DFT results

formula	space group	functional	result
RbKAlF5	Pmmm, No. 47	DFT-r2SCAN	frequency of the lowest Γ-point optical mode (negative values denote imaginary frequencies) 73.74 cm^-1; mean high-frequency relative permittivity 1.838; direction-averaged n(0) 1.356
HfGeSe4	I41/a	SevenNet-l3i5 (machine-learned potential)	volume 23.6 A^3/atom